{"compound": "euclase (BeAlSiO4(OH))", "system": "(001) surface plane, top layer H, then O", "method": "r²SCAN", "surface energy [J/m²]": 1.83}
{"compound": "Ba3P2S8(10-11) surface", "space_group": "P-3m1, #164", "system": "top layer 2 S, then Ba", "method": "r2SCAN+rVV10", "surface energy [J/m²]": 0.39}